According to DFT-r2SCAN, Ag4InNbS6 (P3) has a magnetization M of 0.00 μB per atom.
At the DFT-r2SCAN level, Co2PdPt (P4/mmm) shows a magnetization M of 1.25 μB per atom.
According to DFT-r2SCAN, WTi4N5 (I4/m, tetragonal) has a magnetization M of 0.00 μB per atom.
At the DFT-r2SCAN level, Ta5TiC2N (Cm, monoclinic) shows a magnetization M of 0.00 μB per atom.
At the DFT-r2SCAN level, TiHfGa4Ba8Te2O24 (R-3m, rhombohedral) shows a magnetization M of 0.00 μB per atom.
At the r²SCAN+rVV10 level, ThY6BaON7 (P4/mmm, tetragonal) shows a magnetization M of 0.00 μB per atom.
At the DFT-r2SCAN level, Be2CaAs2 (P-3m1, trigonal) shows a magnetization M of 0.00 μB per atom.
According to DFT-r2SCAN, Sn3Ag3Ni16As7 (R3m, rhombohedral) has a magnetization M of 0.00 μB per atom.
According to DFT-r2SCAN, Pt5Ni8Co2 (C2/m, monoclinic) has a magnetization M of 0.80 μB per atom.
At the DFT-r2SCAN level, Zr2Sc3RbN6 (P-3m1, trigonal) shows a magnetization M of 0.00 μB per atom.
According to r²SCAN+D4, SiAs2Te4 (R-3m) has a magnetization M of 0.00 μB per atom.
At the HSEsol level, Ca2ZnN2 (I4/mmm) shows a magnetization M of 0.00 μB per atom.